* gaseous RhCp(CO)(PMe3)⁻, doublet, anion of: carbonyl(cyclopentadienyl)(trimethylphosphine)rhodium: ωB97X-D3(BJ) (remark: the ion is at best metastable) Hirshfeld spin population on the carbonyl ligand 0.20, Hirshfeld spin population on the trimethylphosphine ligand 0.10
* gaseous RhCp(CO)(PF3)⁻, doublet, anion of: carbonyl(cyclopentadienyl)(trifluorophosphine)rhodium: ωB97X-D3(BJ) Hirshfeld spin population on the carbonyl ligand 0.17, Hirshfeld spin population on the trifluorophosphine ligand 0.10
* gaseous RhCp(CO)(OH2)⁺, doublet, cation of: aqua(carbonyl)(cyclopentadienyl)rhodium: ωB97X-D3(BJ) Hirshfeld spin population on the carbonyl ligand 0.05, Hirshfeld spin population on the aqua ligand 0.03